DFT results

rev-vdW-DF2 on r2SCAN+rVV10 geometries run on amorphous GeSe, one N2 molecule, at one cell's bottleneck, in a ring of 9 Ge and 6 Se atoms, centred 2.09 Å from the nearest atom of the undisturbed glass, closest contact N to Ge 2.50 Å (remark: not checked against measurements; a learned potential made the glass; a lower path may be missing; the top is approximate, as no saddle converged) finished: overall permeation barrier along the optimal minimum-energy path (MEP) through the glass, referenced to the isolated gas species = 1.71 eV, ETS − E_min for diffusion (TS: highest point of the easiest path through the glass, min: lowest-energy site) = 1.37 eV
BEEF-vdW on rev-vdW-DF2 geometries run on bare (111)-oriented iridium surface, ordered monolayer of the carboxylic acid C9H18O2 (R-COOH → RCOO* + ½ H2, R = octyl), packing density 3.93 molecules/nm², 1 per supercell (remark: this kind of calculation missed its lab check; such changes were mostly too negative) finished: Φ_coated − Φ_uncoated = -1.93 eV
r2SCAN+rVV10 run on OH-terminated α-Al2O3(0001) with 15.3 bridging OH nm⁻², band of the antisymmetric C-H stretch of CH3 bonded to Si (6 modes per cell) at the reacting site before the step O-SiMe3* + TiCl4 → O-TiCl3* + SiMe3Cl (earlier: SiMe3(NMe2) binds at O-H and loses NMe2 as HNMe2), computational cell 1.4 nm² in area finished: mean bond length ⟨r⟩ of the stretching bonds = 1.095 Å, Cartesian IFC between the bonded atoms in the bond direction = 29.8 eV/Å²
r2SCAN-D4//ωB97X-D3(BJ) run on gas-phase protolysis Ru(MeCp)2 + CH3OH → Ru(CH3O)(MeCp) + MeCpH, MeCpH: 1-methylcyclopentadiene (remark: the same calculation in ωB97M-V missed its lab check on transition metals' reaction enthalpies) finished: reaction enthalpy ΔHr (298 K) = 234.8 kJ mol⁻¹
r²SCAN run on regular Si-Si bond near the Si4O5N2/Si(001) interface with 2 H atoms added, a-Si4O5N2 side of interface 2, d = 0.1 Å (remark: one site in one model; a metastable level in HSE06; the passivant doesn't stay bonded at the defect; the defect moves or rebonds away from this site; includes a wider rearrangement of the stack; the same calculation in HSE06 missed its lab check) finished: defect level (+2/+1) above EV of silicon = 0.21 eV
HSE run on baddeleyite-type hafnium dioxide, pair made of an aluminum atom occupying a hafnium lattice site and a tin atom occupying a hafnium lattice site, charge 0, spin 1/2, about C1 symmetry, nucleus: O with 1 Sn at 2.04 Å and 2 Hf at 2.07 to 2.17 Å, 2.77 Å from the atom with the most spin (remark: a lower, rearranged state exists) finished: smallest-magnitude principal value of the ¹⁷O hyperfine tensor = -0.12 MHz, ¹⁷O principal hyperfine coupling constant (middle by magnitude) = -0.41 MHz, ¹⁷O HFC principal value Aii (greatest in magnitude) = -17.2 MHz, core contribution to the ¹⁷O Fermi contact term = 4.43 MHz
ωB97X-D3(BJ) run on gas-phase Nb(CH3)3Cl2···Zn(C2H5)2 adduct formed prior to ligand exchange to Nb(C2H5)(CH3)3Cl and Zn(C2H5)Cl, singlet state finished: ΔS with respect to the free reactants at 298 K and 1 bar = -173.1 J/(mol K), sum of Hirshfeld atomic charges Σq over the fragment from reactant 1 = 0.08 e
r²SCAN run on amorphous Ga-Zn oxide (Ga:Zn = 1:1), Ga atom (bonded to 5 O; 3.64 Å from the defect) at interstitial H (charge -1; as H on metal; nearest metals Zn at 1.6 Å, Zn at 1.8 Å, Ga at 2.8 Å, Zn at 2.9 Å and Zn at 2.9 Å) (remark: such values missed their lab check; a learned potential made the glass; usually not the lowest form at this charge) finished: C_Q(⁷¹Ga) = 15.3 MHz, η (EFG) = 0.66
r2SCAN+rVV10//rev-vdW-DF2 run on reaction Al(N(CH3)2)2Cl* → Al(N(CH3)2)Cl* + N(CH3)2* on Al/Cu-terminated η2-CuAl(001) (axes b < c < a) (remark: this method puts whole depositions too far uphill) finished: ΔE_rxn (species adsorbed separately) = 0.50 eV
DD-r2SCAN run on 2H-aluminium nitride, pair made of a silicon atom occupying an aluminum lattice site and a titanium atom occupying an aluminum lattice site, charge-state-specific ground-state geometry (remark: not checked against measurements) finished: lowest eigenvalue of the elastic dipole tensor in charge state 0 (positive for lattice expansion) = 0.6 eV, middle principal value of the elastic dipole tensor Pij at q = 0 (positive = expands the crystal) = 6.2 eV, highest principal component of the elastic dipole tensor, P_max (charge state 0, positive for expansion of the host) = 9.6 eV
PBE0-D3(BJ)/SMD//B3LYP-D4 run on reaction of the F⁻ anion with the silicon nitride model compound Si(NH2)3-NH2 to break the Si–N bond under aqueous conditions, microsolvated by 2 extra waters, 1 mol/L etchant, associative route (remark: this method missed its lab check) finished: Gibbs free energy of association of the separated reactants into the reactant complex at 25 °C = 24.6 kJ mol⁻¹, Gibbs free energy change at 25 °C from the separated reactants to transition state 1 (Si-F bond-forming step) = 69.9 kJ mol⁻¹, Gibbs free energy of the first intermediate (adduct) relative to the separated reactants at 25 °C = 45.7 kJ mol⁻¹, Gibbs free energy of the second transition state (H transfer) relative to the separated reactants at 25 °C = 42.7 kJ mol⁻¹, Gibbs energy ΔG of the 2nd intermediate (addition complex) relative to the infinitely separated reactants at 25 °C = 37.2 kJ mol⁻¹, free energy of the third transition state (Si-N bond breaking) with respect to the isolated reactants at 25 °C = 64.7 kJ mol⁻¹
one-shot HSE06 on r2SCAN+rVV10 orbitals and geometries run on 6-cation-layer unsupported (101) slab of anatase TiO2 (space group I41/amd), dopants in the second cation layer: 2 In for Ti and 1 O vacancy in a bare 2×1 cell of 39 Å² (remark: not checked against measurements; one-shot gaps come out too wide in this compound; the k-mesh can miss a band edge) finished: electron affinity of the surface near the dopants = 3.66 eV, depth of the conduction band minimum below the vacuum level of the far face = 4.16 eV, computed electronic band gap (counting any surface states) = 4.14 eV